Calculated properties

Compound, System, Theory, Remark, Result
a free-standing (111) film of 6 cation layers cut from polar orthorhombic (Pca21) Hf0.5Zr0.5O2, "polar axis c, Hf and Zr in alternate planes, with 1 × (OH⁻ added on the positive face and H⁺ added on the negative face) per 45 Å² cell", r2SCAN+rVV10, not checked against measurements, mean bond length of OH bound to 2 cations (at the polarization's negative face) 2.20 Å; mean Bader charge of OH bound to 2 cations (at the polarization's negative face) -0.71 e
a free-standing (001) film of 6 cation layers cut from monoclinic (P21/c) HfO2, with 1 NH3 taken up on each face per 26 Å² cell, r2SCAN+rVV10, not checked against measurements; sensitive to the arrangement of H, mean bond length of OH bound to 2 cations (at the face with the lower vacuum level) 2.16 Å; mean Bader charge of OH bound to 2 cations (at the face with the lower vacuum level) -0.69 e
isolated slab with 5 metal-atom layers built from bulk ferroelectric Pca21 ZrO₂ in the (111) orientation, "P ∥ c, 2 H₂O(ads) per face and 1 H⁺ transferred (+ face → − face) per 46 Å² cell", r2SCAN+rVV10, not checked against measurements, mean bond length of OH bound to 2 cations (at the polarization's negative face) 2.21 Å; mean Bader charge of OH bound to 2 cations (at the polarization's negative face) -0.70 e; mean bond length of H2O bound to 1 cation (at the polarization's negative face) 2.32 Å; mean Bader charge of H2O bound to 1 cation (at the polarization's negative face) 0.02 e